compound  symmetry  theory  remark  result
C$_{16}$H$_{10}$AgClN$_{2}$O$_{4}$  Pc, No. 7  HSE06  -  computed VBM–CBM gap 2.9 eV
Nb2Rh6B  Fm-3m  r2SCAN  metallic, and in good metals electrons carry most of the heat  bulk modulus divided by modulus of rigidity 2.45; speed of sound (longitudinal) 6.15 km/s; transverse speed of sound 3.16 km/s; average speed of sound 3.54 km/s; θ$_{D}$ 440 K; minimum phonon thermal conductivity 1.2 W m-1 K-1
YReB4  Pbam  r2SCAN  -  reflectivity for light of wavelength 450 nm 42 %; reflectivity for light of wavelength 550 nm 44 %; reflectivity for light of wavelength 633 nm 44 %; reflectivity for light of wavelength 650 nm 44 %
Ge2 Sc1  Cmcm, No. 63  r2SCAN  -  elastic tensor component C$_{44}$ 66.0 GPa; elastic tensor component C$_{55}$ 86.5 GPa; elastic tensor component C$_{66}$ 61.3 GPa